crystal & symmetry & case & method & remark & result \\
\hline
rhombohedral HgNiO$_{2}$ & R$\bar{3}$m, #166 & - & LAK & - & density of states within about 0.2 eV of the Fermi level 0.543 states/eV per atom; mean Fermi velocity 2.981 10⁵ m/s \\
TaSiC2 & P63mc & +2.25% biaxial strain in the (0001) plane, other dimensions held & DFT (PBEsol) & - & density of states within about 0.2 eV of the Fermi level 0.350 states/eV per atom; energy relative to the unstrained cell 16.89 meV/atom; mean in-plane stress, positive in tension 10.22 GPa \\
MoZrN2 & P4/mmm & on the lattice of HfZrN2 & revTPSS & - & density of states within about 0.2 eV of the Fermi level 0.693 states/eV per atom; mean Fermi velocity 4.452 10⁵ m/s \\
cubic ZrTaF$_{6}$ & Fm$\bar{3}$m, #225 & - & DFT (r2SCAN) & - & density of states within about 0.2 eV of the Fermi level 0.853 states/eV per atom; elastic constant C11 270.9 GPa; elastic constant C12 22.81 GPa; elastic constant C44 -7.25 GPa \\
trigonal NbHf$_{2}$C$_{2}$N & P3m1, #156 & - & revPBE & - & density of states within about 0.2 eV of the Fermi level 0.264 states/eV per atom \\
WMoN2 & Pmma & - & r2SCAN+rVV10 & - & density of states within about 0.2 eV of the Fermi level 0.414 states/eV per atom \\
CoPdGe2 & Pmn21 & +1.5% uniaxial strain along [100] & DFT (LDA) & - & density of states within about 0.2 eV of the Fermi level 0.378 states/eV per atom; energy relative to the unstrained cell 0.478 meV/atom; uniaxial stress, positive in tension 0.944 GPa \\
tetragonal CuZnO$_{2}$ & P$\bar{4}$m2, #115 & - & PBEsol+D3(BJ) & - & density of states within about 0.2 eV of the Fermi level 0.588 states/eV per atom \\
PtCoGe2 & Pmc21 & - & WC & - & density of states within about 0.2 eV of the Fermi level 0.273 states/eV per atom \\
ZrSnTe$_{4}$ & - & freestanding sheet & r2SCAN+SOC & - & density of states within about 0.2 eV of the Fermi level 0.291 states/eV per atom; mean in-plane Young's modulus of the sheet 34.62 N/m \\
MoReS$_{4}$ & - & freestanding sheet, both in-plane lattice constants changed by +1.6% & DFT (r2SCAN) & - & density of states within about 0.2 eV of the Fermi level 0.477 states/eV per atom; energy relative to the unstrained cell 2.205 meV/atom; mean in-plane stress, positive in tension 0.860 N/m \\
rock-salt AgF & Fm-3m & -2.4% uniaxial strain along [001] & DFT (PBEsol) & doubtful & density of states within about 0.2 eV of the Fermi level 0.228 states/eV per atom \\
orthorhombic Ti$_{2}$MoVSi$_{4}$ & Pmm2, #25 & under biaxial strain of +3% in the (010) plane & DFT (r2SCAN) & - & density of states within about 0.2 eV of the Fermi level 0.652 states/eV per atom \\
tetragonal PtNiGeSi & P4mm, #99 & - & PW91 & doubtful & density of states within about 0.2 eV of the Fermi level 0.227 states/eV per atom \\
cubic Mo$_{2}$Co & Fm$\bar{3}$m, #225 & 4 GPa & AM05 & - & density of states within about 0.2 eV of the Fermi level 1.254 states/eV per atom \\
tetragonal ordered Ba$_{0.5}$Sr$_{0.5}$RuO$_{3}$ & P4/mmm, #123 & - & LAK & - & density of states within about 0.2 eV of the Fermi level 0.260 states/eV per atom; spin polarisation near the Fermi level -66.08 %; largest spin moment on one atom 1.441 μB \\
tetragonal Ag$_{6}$InSn & P4/mmm, #123 & - & WC & - & density of states within about 0.2 eV of the Fermi level 0.308 states/eV per atom \\
MnCo4Ni3 & P-4m2 & +1.5% biaxial strain in the (100) plane & DFT (PBEsol) & - & density of states within about 0.2 eV of the Fermi level 0.970 states/eV per atom; spin polarisation near the Fermi level -37.82 %; largest spin moment on one atom 3.074 μB; energy relative to the unstrained cell 3.628 meV/atom; mean in-plane stress, positive in tension 3.647 GPa \\
SnHgSeTe & Pmm2 & +3% uniaxial strain along [010] & PBE+D3(BJ) & - & density of states within about 0.2 eV of the Fermi level 0.253 states/eV per atom; mean Fermi velocity 7.253 10⁵ m/s; energy relative to the unstrained cell 6.012 meV/atom; uniaxial stress, positive in tension 2.336 GPa \\
alpha-MoSi2 & I4/mmm & +2% biaxial strain in the (110) plane, other dimensions held & DFT (PBE) & - & density of states within about 0.2 eV of the Fermi level 0.097 states/eV per atom; energy relative to the unstrained cell 17.22 meV/atom; mean in-plane stress, positive in tension 9.791 GPa \\
trigonal Zr$_{2}$NbN$_{3}$ & P$\bar{3}$m1, #164 & under biaxial strain of -2% in the (0001) plane & DFT (PBEsol) & - & density of states within about 0.2 eV of the Fermi level 0.370 states/eV per atom; mean in-plane stress, positive in tension -9.211 GPa \\
Fe3Co2Pt & P4/mmm & - & DFT (PBEsol) & - & density of states within about 0.2 eV of the Fermi level 0.689 states/eV per atom; spin polarisation near the Fermi level -53.85 %; largest spin moment on one atom 2.802 μB \\
AuAgSe & Pmmm & at 15 GPa & PBEsol+D3(BJ) & - & density of states within about 0.2 eV of the Fermi level 0.270 states/eV per atom \\
rhombohedral ordered Sn$_{0.25}$Si$_{0.25}$Ge$_{0.5}$ & R3m, #160 & under biaxial strain of +1.6% in the (0001) plane & LAK & - & density of states within about 0.2 eV of the Fermi level 0.019 states/eV per atom \\
GaNbTe4 & P2/m & - & PBE+D3(BJ) & - & density of states within about 0.2 eV of the Fermi level 0.544 states/eV per atom \\
monoclinic Ni$_{3}$Cu$_{3}$Sn$_{2}$ & Pm, #6 & ε_[001] = -0.75%, uniaxial & RPBE & - & density of states within about 0.2 eV of the Fermi level 0.511 states/eV per atom \\
tetragonal Al$_{2}$NP & P4/mmm, #123 & - & DFT (LDA) & - & density of states within about 0.2 eV of the Fermi level 0.142 states/eV per atom \\
cubic BaSrTiNbO$_{6}$ & F$\bar{4}$3m, #216 & in the BaSrHfNbO$_{6}$ lattice & SCAN & - & density of states within about 0.2 eV of the Fermi level 0.234 states/eV per atom \\
cubic CoHfF$_{6}$ & Fm$\bar{3}$m, #225 & - & DFT (PBEsol) & doubtful: the run may have ended in a false, metastable or unconverged electronic or spin state & density of states within about 0.2 eV of the Fermi level 0.949 states/eV per atom \\
rhombohedral ordered In$_{0.5}$Ga$_{0.5}$As$_{0.5}$Sb$_{0.5}$ & R3m, #160 & - & DFT (LDA) & - & density of states within about 0.2 eV of the Fermi level 0.133 states/eV per atom \\
hexagonal TiNbAlC & P$\bar{6}$m2, #187 & +1.6% biaxial strain parallel to (0001), zero out-of-plane strain & DFT (LDA) & - & density of states within about 0.2 eV of the Fermi level 0.362 states/eV per atom; energy relative to the unstrained cell 9.183 meV/atom; mean in-plane stress, positive in tension 6.514 GPa \\
tetragonal SrAl$_{4}$ & I4/mmm, #139 & under biaxial strain of +3% in the (110) plane & DFT (PBEsol) & - & density of states within about 0.2 eV of the Fermi level 0.299 states/eV per atom; energy relative to the unstrained cell 14.71 meV/atom; mean in-plane stress, positive in tension 3.400 GPa \\